First-principles data

crystal & case & theory & remark & Fermi contact term of the ⁶⁹Ga nucleus [MHz] & smallest-magnitude principal value of the ⁶⁹Ga hyperfine tensor [MHz] & principal ⁶⁹Ga hyperfine coupling constant of intermediate magnitude [MHz] & ⁶⁹Ga hyperfine coupling A$_{zz}$ (largest-magnitude principal value) [MHz] \\
\hline
a-InGaZnO$_{4}$ (cooling rate 3 K/ps) & Ga atom (neighbours O at 1.80, 1.81 and 1.88 Å; nearest metal In at 2.93 Å; 1.71 Å from the defect) with the most spin in its sphere at an O vacancy (charge +1; the missing O was bonded to 2 In and 1 Ga; nearest metals Ga at 1.7 Å, In at 1.9 Å, In at 2.4 Å, Zn at 3.2 Å and Zn at 3.3 Å) & LAK on r2SCAN geometries & not checked against measurements; a learned potential made the glass; the isotropic part lacks core polarization; this form is never the stable one in HSE06 & 1161 & 1087 & 1092 & 1305 \\
amorphous multicomponent oxide with In, Ga and Zn cations in a mole ratio of 1:3:6 & Ga atom (neighbours O at 1.79, 1.86 and 1.86 Å; nearest metal Zn at 2.55 Å; 1.63 Å from the defect) with the most spin in its sphere at an O vacancy (charge +1; the missing O was bonded to 1 Ga and 2 Zn; nearest metals Ga at 1.6 Å, Zn at 1.7 Å, Zn at 2.6 Å, Ga at 3.0 Å and Zn at 3.7 Å) & LAK on r2SCAN geometries & not checked against measurements; a learned potential made the glass; the isotropic part lacks core polarization; this form is never the stable one in HSE06 & 946 & 873 & 876 & 1090 \\
amorphous GaZnO_x (Ga/Zn = 1/1) & Ga atom (neighbours O at 1.83, 1.86, 1.86 and 1.87 Å; nearest metal Zn at 2.90 Å; 2.58 Å from the defect) at interstitial H (charge 0; as H on metal; nearest metals Zn at 1.7 Å, Zn at 2.4 Å, Ga at 2.6 Å, Zn at 2.9 Å and Ga at 3.0 Å) & LAK on r2SCAN geometries & a learned potential made the glass; the isotropic part lacks core polarization; this form is never the stable one in HSE06 & -21.6 & -21.1 & -21.6 & -22.1 \\
non-crystalline Ga$_{2}$O$_{3}$ & Ga atom (neighbours O at 1.93, 1.97 and 1.98 Å; nearest metal Ga at 2.84 Å; 1.6 Å from the defect) with the most spin in its sphere at an O vacancy (charge +1; the missing O was bonded to 3 Ga; nearest metals Ga at 1.6 Å, Ga at 2.8 Å, Ga at 2.9 Å, Ga at 3.2 Å and Ga at 3.3 Å) & r2SCAN meta-GGA & not checked against measurements; a learned potential made the glass; this method's Ga and In couplings were 30 to 70% too small in two measured radicals; the isotropic part lacks core polarization; this form is never the stable one in HSE06 & 5207 & 5143 & 5145 & 5333 \\
amorphous Ga-Zn oxide (Ga:Zn = 5:1) & Ga atom (neighbours O at 1.81, 1.82, 1.83 and 1.88 Å; nearest metal Ga at 2.97 Å; 2.27 Å from the defect) at an O vacancy holding one H (charge 0; as H on metal; the missing O was bonded to 3 Ga; nearest metals Ga at 1.8 Å, Ga at 1.9 Å, Ga at 2.3 Å, Ga at 2.9 Å and Ga at 3.3 Å) & LAK on r2SCAN geometries & not checked against measurements; a learned potential made the glass; the isotropic part lacks core polarization; this form is never the stable one in HSE06 & 111 & 107 & 107 & 119 \\
amorphous GaZnO_x (Ga/Zn = 2/1) & Ga atom (neighbours O at 1.81, 1.82 and 2.00 Å; nearest metal Ga at 2.65 Å; 2.53 Å from the defect) with the most spin in its sphere at an O vacancy holding one H (charge 0; as H on metal; the missing O was bonded to 2 Ga and 2 Zn; nearest metals Zn at 1.7 Å, Ga at 2.1 Å, Zn at 2.4 Å, Ga at 2.5 Å and Ga at 3.5 Å) & LAK on r2SCAN geometries & not checked against measurements; a learned potential made the glass; the isotropic part lacks core polarization; this form is never the stable one in HSE06 & 1628 & 1559 & 1567 & 1757 \\
amorphous multicomponent oxide with In, Ga and Zn cations in a mole ratio of 1:2:1 & Ga atom (neighbours O at 1.82, 1.85, 1.86 and 1.86 Å; nearest metal Zn at 2.81 Å; 2.31 Å from the defect) at interstitial H (charge 0; as H on metal; nearest metals Zn at 1.7 Å, Ga at 2.3 Å, Ga at 2.6 Å, Ga at 2.9 Å and Ga at 3.0 Å) & LAK on r2SCAN geometries & a learned potential made the glass; the isotropic part lacks core polarization; this form is never the stable one in HSE06 & -58.4 & -56.9 & -58.5 & -59.7 \\
amorphous InGaO_x (In/Ga = 1/5) & Ga atom (neighbours O at 1.88, 1.90 and 1.92 Å; nearest metal Ga at 3.08 Å; 1.9 Å from the defect) with the most spin in its sphere at an O vacancy holding one H (charge 0; as H on metal; the missing O was bonded to 1 In and 3 Ga; nearest metals Ga at 1.9 Å, Ga at 2.1 Å, In at 2.3 Å, Ga at 2.3 Å and In at 3.5 Å) & r2SCAN meta-GGA & not checked against measurements; a learned potential made the glass; it may ionize in a larger cell; this method's Ga and In couplings were 30 to 70% too small in two measured radicals; the isotropic part lacks core polarization; this form is never the stable one in HSE06 & 3268 & 3205 & 3207 & 3393 \\
amorphous multicomponent oxide with In, Ga and Zn cations in a mole ratio of 1:3:2 & Ga atom (neighbours O at 1.80, 1.87 and 1.90 Å; H at 1.64 Å; nearest metal Ga at 2.98 Å; 1.64 Å from the defect) at an O vacancy holding one H (charge 0; as H on metal; the missing O was bonded to 3 Ga; nearest metals Ga at 1.8 Å, Ga at 1.8 Å, Ga at 2.0 Å, Ga at 3.5 Å and Zn at 3.5 Å) & r2SCAN meta-GGA & not checked against measurements; a learned potential made the glass; it may ionize in a larger cell; this method's Ga and In couplings were 30 to 70% too small in two measured radicals; the isotropic part lacks core polarization; this form is never the stable one in HSE06 & 838 & 802 & 804 & 909 \\